Within hybrid DFT (HSE06), Li₃AcSb₂ [P3̄m1] (fixed Li₃AcBi₂ cell) is found to have a calculated band gap of 0.77 eV.

Within PET-OMat-S (machine-learned potential), Zn₂Cd₂S₂SeTe [Fmm2] is found to have an energy relative to the C2 order of 7.491 meV/atom.

Within hybrid DFT (HSE06), CaV₂O₆ [P4/mmm] is found to have a calculated band gap of 1.02 eV.

HfNbMn3Ge4 [Fmm2] was studied in PBEsol+DMFT, where its calculated band gap equals 0.00 eV.